Zn2Sr (space group Imma, orthorhombic) by r2SCAN → reflectance (450 nm) 63 %, reflectance (550 nm) 64 %, reflectance (633 nm) 61 %, reflectance (650 nm) 59 %
Sc6PdSe3S2 (space group C2/m, monoclinic) by r2SCAN → reflectance (450 nm) 24 %, reflectance (550 nm) 37 %, reflectance (633 nm) 51 %, reflectance (650 nm) 52 %
TaWSi (space group Pnma) by r2SCAN → reflectance (450 nm) 51 %, reflectance (550 nm) 51 %, reflectance (633 nm) 53 %, reflectance (650 nm) 53 %
Pd9LaCa2 (space group R-3m, rhombohedral) by r2SCAN → reflectance (450 nm) 55 %, reflectance (550 nm) 57 %, reflectance (633 nm) 59 %, reflectance (650 nm) 60 %
Ag2Sc (space group I4/mmm, tetragonal) by r2SCAN → reflectance (450 nm) 40 %, reflectance (550 nm) 60 %, reflectance (633 nm) 49 %, reflectance (650 nm) 49 %
Ga3AgSr (space group I4mm, tetragonal) by r2SCAN → reflectance (450 nm) 51 %, reflectance (550 nm) 58 %, reflectance (633 nm) 64 %, reflectance (650 nm) 66 %
BiAuMg (space group F-43m, cubic) by r2SCAN+rVV10 → reflectance (450 nm) 53 %, reflectance (550 nm) 46 %, reflectance (633 nm) 43 %, reflectance (650 nm) 43 %
Sn2Ga4PtSr2 (space group I4/mmm, tetragonal) by r2SCAN → reflectance (450 nm) 61 %, reflectance (550 nm) 56 %, reflectance (633 nm) 59 %, reflectance (650 nm) 60 %
Ga6NiLa (space group P4/mmm, tetragonal) by r2SCAN → reflectance (450 nm) 56 %, reflectance (550 nm) 56 %, reflectance (633 nm) 55 %, reflectance (650 nm) 54 %
HfTiAuIn (space group P4mm) by r2SCAN → reflectance (450 nm) 44 %, reflectance (550 nm) 48 %, reflectance (633 nm) 50 %, reflectance (650 nm) 51 %
BiZr3 (space group P21/m, monoclinic) by r2SCAN → reflectance (450 nm) 50 %, reflectance (550 nm) 49 %, reflectance (633 nm) 50 %, reflectance (650 nm) 50 %
Bi2AlSc6 (space group P-62m, hexagonal) by r2SCAN → reflectance (450 nm) 40 %, reflectance (550 nm) 40 %, reflectance (633 nm) 49 %, reflectance (650 nm) 50 %
MgSn (space group Pmmn) by r2SCAN → reflectance (450 nm) 76 %, reflectance (550 nm) 74 %, reflectance (633 nm) 69 %, reflectance (650 nm) 68 %
Al3Pd2IrY3 (space group P-62m, hexagonal) by r2SCAN → reflectance (450 nm) 41 %, reflectance (550 nm) 48 %, reflectance (633 nm) 50 %, reflectance (650 nm) 51 %
Zn8Ir2Rh (space group Immm, orthorhombic) by r2SCAN → reflectance (450 nm) 53 %, reflectance (550 nm) 54 %, reflectance (633 nm) 58 %, reflectance (650 nm) 59 %
Al2Pt3La (space group P6/mmm, hexagonal) by r2SCAN → reflectance (450 nm) 53 %, reflectance (550 nm) 53 %, reflectance (633 nm) 57 %, reflectance (650 nm) 58 %